1. ZrHfO4 (space group P2_1/c, #14): r²SCAN+SOC SOC-induced valence-band spin splitting 0.00 meV, k-linear spin-splitting coefficient of the valence band 0.00 eV Å, spin-splitting energy ΔE (CB) 0.00 meV, spin-splitting parameter α of the conduction band 0.00 eV Å
2. C16H28Cu4I4N4O2S2 (space group P-1): r²SCAN+SOC SOC-induced valence-band spin splitting 0.00 meV, k-linear spin-splitting coefficient of the valence band 0.00 eV Å, spin-splitting energy ΔE (CB) 0.00 meV, spin-splitting parameter α of the conduction band 0.00 eV Å